Calculated properties

bare (010) surface of NiSi (space group Pnma, b < a and b < c), surface Ni atom (bonded to 4 Si, and to S of the adsorbate; 0.2 Å above the adsorbate-free surface's top heavy atom; one of 2 alike) beside intact adsorbed H2S, coverage 0.89 per nm² by r²SCAN ΔSCF on r²SCAN+rVV10 geometries (remark: its lab check passed, but had no case like this; the thin slab distorts; the surface is metastable, as it has a lower form; at best metastable, as a reacted form is lower; a bond of the surface opens) -> binding energy offset of the nickel 2p3/2 photoemission peak from the substrate's own peak -0.78 eV, initial-state contribution to the Ni 2p3/2 core-level shift relative to the substrate peak -0.76 eV, final-state contribution to the Ni 2p3/2 core-level shift relative to the substrate peak -0.02 eV